DFT results

DFT-PBEsol run on ZnCoTe2 (space group Pmmm), on the lattice of ZnMnTe2 finished: mean distance to the closest neighbouring atom = 2.818 angstrom, average Co-site bond length (6 nearest neighbors) = 2.827 angstrom
PBE+D3(BJ) run on ScTaSe2Te2 (space group P3m1, trigonal), uniaxial strain ε = -2% along [11-20] finished: strain energy E_s = 2.802 meV per atom, longitudinal stress in uniaxial tension (+) or compression (−) = -1.595 GPa
DFT (LDA) run on Mg2SnSiO6 (space group R3, rhombohedral) finished: average electron effective mass = 0.38 m₀
DFT-PBE run on rutile iridium oxide finished: average DOS within approximately ±0.2 eV of the Fermi level = 0.511 states/eV per atom
vdW-DF run on HfTaC2 (space group P2/m, monoclinic), uniaxial strain ε = +2.4% along [100] finished: average DOS within approximately ±0.4 eV of the Fermi level = 0.270 states/eV per atom, strain energy E_s = 9.821 meV per atom, longitudinal stress in uniaxial tension (+) or compression (−) = 10.53 GPa
LAK run on Ti4NbN5 (space group C2/m, monoclinic), biaxially strained by -1% in the (010) plane finished: theoretical VBM–CBM gap = 0.0 eV
MACE-MPA-0 (machine-learned potential) run on Sn2PbSi5 (space group Cm, monoclinic) finished: G_Hill = 19.32 GPa, VRH-averaged elastic modulus E = 51.91 GPa
DFT-r2SCAN run on TiNbN2 (space group P4/mmm, tetragonal), biaxially strained by +0.8% in the (110) plane finished: average DOS within approximately ±0.2 eV of the Fermi level = 0.479 states/eV per atom, strain energy E_s = 2.714 meV per atom, mean biaxial stress (tension positive) = 5.690 GPa
optB88-vdW run on WC-type tantalum carbide finished: average DOS within approximately ±0.2 eV of the Fermi level = 0.831 states/eV per atom, mean magnitude of the group velocity on the Fermi surface = 3.671 10⁵ m/s
r2SCAN+rVV10 run on Hf3TiO8 (space group P-4m2, tetragonal) finished: volume per atom = 11 A^3/atom
SevenNet-0 (machine-learned potential) run on InAlAsP (space group Pm, monoclinic) finished: formation energy from the elements = -0.4 eV per atom
rSCAN run on WMoCSi (space group P3m1, trigonal) finished: formation energy from the elements = 0.0 eV per atom